formula & system & method & EA [eV] & experiment \\
\hline
MgO(110) surface & film 8.9 angstroms in thickness & LDA & 2.50 & MgO (Fm-3m): electron affinity = 1 eV \\